formula & symmetry & case & functional & remark & result & measured \\
\hline
AgSn2Sb & R-3m & Ge substituting for Sn, 1 in 14 & r2SCAN+SOC & - & mean density of states in a window of roughly ±0.4 eV centred on E_F 0.421 states/eV per atom & - \\
HfSnO4 & Pnc2 & - & MACE-MPA-0 (machine-learned potential) & - & mixing energy relative to SnO2 and HfO2 in the Pbcn structure 30.80 meV atom⁻¹ & - \\
Sc5AsSe4 & Immm & - & PET-OMAD-S (machine-learned potential) & without LO-TO splitting & highest phonon wavenumber at q = 0 (without LO–TO splitting) 259 cm-1 & - \\
MgHfAs2 & - & (11-20) film, about 8 Å thick (on the ordered crystal's own axes), with Sb for the outermost As & r²SCAN & - & calculated electronic band gap 0.00 eV & - \\
KFeCr2O8 & C2/m & neutral native iron interstitial (Fe_i), 36-site supercell & r²SCAN & not the ground state; doubtful & maximum host-atom displacement Δr_max 0.636 Å & - \\
GeSiN2O & Pmm2 & sulfur-on-nitrogen substitution (SN) (next to 1 Ge and 2 Si), substituted fraction x = 1/16 & MVS & - & net μ_spin per cell 1.001 μB; largest on-site spin moment 0.367 μB & - \\
CsO3Br & R3m & selenium-on-bromine substitution (SeBr), substituted fraction x = 1/9 & DD-r2SCANH & doubtful & calculated largest spacing between adjacent energy levels near the Fermi level 4.777 eV & - \\
beta-TeO3 & - & indium-on-tellurium substitution (InTe), substituted fraction x = 1/8 & r²SCAN & - & net μ_spin per cell 3 μB; largest on-site spin moment 0.324 μB & - \\
cubic Nb3Sn & - & indium-on-niobium substitution (InNb), substituted fraction x = 1/24 & r²SCAN & - & mean density of states in a window of roughly ±0.4 eV centred on E_F 0.871 states/eV per atom & - \\
ScIrGa & Pnma & (100) slab, d_slab = 6.3 Å & HSE & - & mean density of states in a window of roughly ±0.2 eV centred on E_F 0.492 states/eV per atom & - \\
Ru4Ta3NbC6 & P1 & - & r²SCAN & - & volume per atom 11.8 Å³ per atom & - \\
TiPd2Zn & I4/mmm & - & PET-MAD-S 1.6 (machine-learned potential) & - & enthalpy of formation -0.62 eV per atom & - \\
HfTiCu & I4mm & (110) slab, d_slab = 6.4 Å & GGA-PBEsol & - & electron work function 3.97 eV & - \\
In6N2P3As & P3m1 & carbon-on-nitrogen substitution (CN) (site 2 of 2), substituted fraction x = 1/8 & r²SCAN & - & lattice constant a 3.966 Å; unit cell dimension c 19.88 Å; avg. dopant–NN distance (4 neighbors) 2.275 Å; relative change in mean atomic volume -0.035 % & - \\
TiB & Cmcm & (100) surface, 8.1 Å film & r²SCAN & - & specific surface energy 3.39 J/m^2 & - \\
Hf3InN2 & P63/mmc & bismuth-on-indium substitution (BiIn), substituted fraction x = 1/6 & r²SCAN & - & mean density of states in a window of roughly ±0.4 eV centred on E_F 0.312 states/eV per atom & - \\
Li2AgTlCl6 & R3 & indium-on-thallium substitution (InTl), substituted fraction x = 1/4 & GGA-PBEsol & - & calculated largest spacing between adjacent energy levels near the Fermi level 1.565 eV; calculated energy of the lowest unoccupied state relative to the highest occupied state 1.019 eV & - \\
rhombohedral Al4C3 & R-3m & Bi substituting for Al (site 1 of 2), 1 in 28 & r²SCAN & - & energy of substitution 7.59 eV & - \\
In7P3As4 & Imm2 & neutral phosphorus-on-arsenic antisite (PAs) (site 2 of 2), 28-site supercell & r2SCAN+rVV10 & - & calculated largest spacing between adjacent energy levels near the Fermi level 0.510 eV; calculated energy of the lowest unoccupied state relative to the highest occupied state 0.510 eV & - \\
ZrV4Ru5 & P4/mmm & - & HSE & doubtful: it includes the strain energy of another functional's geometry & enthalpy of formation -0.45 eV per atom & - \\
La2Ir2Ga3 & C2/m & - & r²SCAN & - & compression modulus 108 GPa & - \\
FeRhSe2 & P-4m2 & - & r2SCAN+D3(BJ) & - & lattice constant a 3.795 Å; unit cell dimension c 5.307 Å; density ρ 6.881 g/cm³; average nearest-neighbor distance 2.358 Å; avg. interlayer spacing 5.307 Å & - \\
CrZn4 & - & (110) film, approximately 13 Å thick, {210} in cubic notation, with silver replacing the outermost zinc & HSE & - & calculated electronic band gap 0.00 eV & - \\
VNbO4 & C2/m & (110) slab, d_slab = 11.0 Å & r²SCAN & - & largest on-site spin moment 1.561 μB & - \\
TaWS4 & Pmmn & - & r2SCAN+D3(BJ) & - & volume per atom 18.7 Å³ per atom & - \\
Fr2SnI4 & I4/mmm & - & PET-MAD-S 1.6 (machine-learned potential) & - & volume per atom 53.1 Å³ per atom & - \\
YGaN2 & P3m1 & (11-20) slab, d_slab = 3.5 Å & HSE & - & calculated electronic band gap 2.55 eV & - \\
InGa7Te4S4 & P3m1 & arsenic-on-tellurium substitution (AsTe) (site 2 of 4), substituted fraction x = 1/12 & GAM & doubtful: it includes the strain energy of another functional's geometry & energy of substitution 0.96 eV & - \\
Se & Pm-3m & (111) slab, d_slab = 9.7 Å & WC & - & specific surface energy 0.34 J/m^2 & Se (P3121): mean surface energy 0.291 J/m² (sessile drop) \\
Mn2CoAl & F-43m & zirconium-on-manganese substitution (ZrMn) (next to 4 Co and 4 Mn), substituted fraction x = 1/16 & PET-OMat-S (machine-learned potential) & - & energy of substitution 0.13 eV & - \\
TaSn2S4Se2 & Cm & - & HSE06+D3(BJ) & doubtful: it includes the strain energy of another functional's geometry & enthalpy of formation -0.63 eV per atom & - \\
SrMg4Ag2 & P42/mnm & (001) slab, d_slab = 11.4 Å & HSE12s & doubtful & mean density of states in a window of roughly ±0.2 eV centred on E_F 0.382 states/eV per atom & - \\